| compound | case | functional | remark | C 1s binding energy (referenced to the vacuum level of the adsorbate-free surface, calibrated to one measured line) [eV] |
|---|---|---|---|---|
| low-cristobalite SiO<sub>2</sub> (101) facet terminated by single silanols at 4.9/nm² | C atom (in a molecule with no bond to the surface; bonded to 2 H, N and C) of intact adsorbed BuNH2, at a coverage of 0.61/nm² | HSE06 ΔSCF on r2SCAN+rVV10 geometries | its lab check passed, but had no case like this | 291.35 |